First-principles data

MS2 gives Al2CMo4N in P-3m1 (remark: doubtful: it includes the strain energy of another functional's geometry) a formation enthalpy of -0.13 eV per atom.

DFT (PBE) predicts that CdCrO4 in I41/amd (remark: doubtful: it includes the strain energy of another functional's geometry) has a formation enthalpy of -1.54 eV per atom.